ZrSnI5Cl [P1, triclinic]
functional: HSE06
atomic volume: 41 Å^3/atom